formula & symmetry & theory & remark & clamped-ion electro-optic coefficient r41 [pm/V] & clamped-ion electro-optic coefficient r63 [pm/V] \\
\hline
Y2Be2SiO7 & P-421m & r²SCAN & signs depend on the cell's orientation & -0.16 & -0.16 \\